DFT results

compound	space group	system	functional	remark	result
monoclinic hafnium dioxide	#14	Ba_Hf-F_i pair, charge -3, on the O site with 3 Hf at 2.04 to 2.14 Å, atom: O with 3 Hf at 1.97 to 2.81 Å, 2 O at 2.36 to 2.54 Å, 1 F at 2.47 Å and 1 Ba at 2.51 Å, part of the defect	DFT (r2SCAN)	-	net Bader charge on O in the ground state -1.28 e
Pt/a-HfO2/Pt junction with (111)-oriented electrodes	-	Hf atom (bonded to 6 O at 2.04 to 2.50 Å and 1 N at 2.22 Å; bonded to the added N; 3.0 Å into the amorphous HfO2 from the electrode's outer plane) at interstitial N (0.9 Å outside the electrode's outer plane) in a stack	LAK ΔSCF on r2SCAN geometries	atoms' shifts narrowly missed their lab check; one small model of the interface; the stack has a lower, rebuilt form; the shift's zero is unsure by a few tenths of an eV; the frozen core made Hf's shifts 21% too large in test molecules	Hf 4f XPS chemical shift from the mean binding energy 3–5.5 Å from the metal electrode in defect-free amorphous HfO2 -0.32 eV